DFT results

We ran RPBE on rescaled rev-vdW-DF2 geometries on outward diffusion of S at the Rh(111) surface (1.8 S atoms/nm², from its most stable site up to 2.15 Å deep to that on the surface) (remark: not checked against measurements; a host atom moved far off its site; the saddle leads to a state with a displaced host atom) and found that its overall barrier (without zero-point energy) is 0.14 eV.
When an O atom (bonded to 2 Ga and 1 Zn; 3.33 Å from the defect) at an O vacancy holding one H (charge +1; as H on metal; the missing O was bonded to 1 In, 1 Ga and 1 Zn; nearest metals In at 2.1 Å, Zn at 2.4 Å, Ga at 3.3 Å, In at 3.5 Å and Zn at 3.7 Å) in low-density amorphous InGaZnO4 (5.24 g/cm³) is calculated with HSE06 on r2SCAN geometries (remark: such values missed their lab check; a learned potential made the glass; includes a lasting rearrangement of the glass), the quadrupole coupling C_Q of ¹⁷O is 5.39 MHz.
When monoclinic (P21/c) HfO2 with Gd on 6.25% of the cation sites and compensating vacancies on 1.56% of the O sites (stress-free, one quasi-random Hf30Gd2O63 cell) is calculated with HSE06 (remark: not checked against measurements), the mean optical permittivity is 4.21.
We ran r2SCAN+rVV10//rev-vdW-DF2 on MoAl4 in Cm (remark: not checked against measurements) and found that its harmonic free energy of formation at 200 °C is -0.230 eV/atom, its harmonic free energy of formation at 300 °C is -0.226 eV/atom and its harmonic free energy of formation at 400 °C is -0.222 eV/atom.
We ran ωB97M-V//ωB97X-D3(BJ) on the gas-phase dissociative electron attachment e⁻ + Mg(OH)(OtBu) → Mg(OH)⁻ + OtBu (remark: not checked against measurements) and found that its thermochemical threshold energy at 0 K is 2.97 eV.
We ran harmonic transition-state theory on r2SCAN+rVV10//rev-vdW-DF2 on the elementary step CCHCHC(CH)CHC* + O* → CCHCHC(C)CHC* + OH* on Ru(0001) (remark: the same calculation in rev-vdW-DF2 missed its lab check on barriers) and found that its log10 of the forward rate constant in s⁻¹ (200 °C, per site at unit coverages) is -3.2, its log10 of the forward rate constant in s⁻¹ (300 °C, per site at unit coverages) is -0.3, its log10 of the forward rate constant in s⁻¹ (400 °C, per site at unit coverages) is 1.8 and its log10 of the backward rate constant in s⁻¹ (300 °C, per site at unit coverages) is 4.1.
When near-interface V_O in a Hf0.5Zr0.5O2/SiO2/Si(001) heterostructure (4.7 Å into the amorphous Hf0.5Zr0.5O2 from interface 3, the second interface of SiO2 with Hf0.5Zr0.5O2, at a site bonded to 2 Hf + 1 Zr) is calculated with r2SCAN (remark: one site in one model; includes a wider rearrangement of the stack; not converged with the cell's size; a lower structure may be missing; the same calculation in HSE06 missed its lab check), the effective correlation energy U (charge +1) is -0.88 eV.
When an F atom (bonded to B; accepting an H bond from O; one of 3 alike) of intact adsorbed BF3 on a-Al2O3 functionalized with OH at 7.2 groups/nm² (coverage = 0.90/nm2) is calculated with r2SCAN ΔSCF on r2SCAN+rVV10 geometries (remark: its lab check passed, but had no case like this; one small patch, and a learned potential made the glass; the surface is metastable, as it has a lower form; a bond of the surface opens), the core-level F 1s binding energy (from the vacuum level of the adsorbate-free surface, calibrated to one measured line) is 691.34 eV.
When the unimolecular decomposition GaH3(C2H4)⁻ → H + GaH2(C2H4)⁻ in vacuum is calculated with ωB97M-V//ωB97X-D3(BJ) (remark: not checked against measurements), the dissociation energy at 0 K is 2.22 eV.
When the etch step (*O)2SiF2 + H2O(g) → (*O)SiF2(OH) + *OH (H2O breaking the Si-O back bond) on a-SiO2 with a surface fluorine concentration of 4.1 at./nm² (cleavage of the 1.61 Å bond of the Si initially coordinated by F at 1.56 and 1.58 Å and O at 1.60 and 1.61 Å, cell area 1.45 nm²) is calculated with rev-vdW-DF2//r2SCAN+rVV10 (remark: not checked against measurements; one patch of a glass that a learned potential made; one site of one small amorphous model; the surface is metastable, as it has a lower form), the adsorption energy before reaction (negative if bound) is -0.31 eV, the reaction energy (from the separated reactants to the product) is -0.04 eV and the reaction energy (from the separated reactants to the product, at the best site found) is -0.30 eV.
When the fifth intermediate in the aqueous cleavage of the Si-N bond of Si(NHSiH3)2(OH)-NHSiH3 (a cluster model of silicon nitride) by water (helped by H3PO4) (3 further explicit waters, etchant at 1 mol/L, associative path; at this point: adduct) is calculated with ωB97M-V/SMD//B3LYP-D4, the Si-N Wiberg bond order (bond to the leaving group) is 0.43, the intrinsic atomic orbital charge on the central Si is 1.78 e and the intrinsic atomic orbital charge on the leaving N is -0.93 e.
When the (21-34) twin boundary in TaN of WC structure type is calculated with r2SCAN (remark: not checked against measurements; a lower structure may exist), the grain boundary energy is 3.209 J/m² and the excess volume per area is 0.61 Å.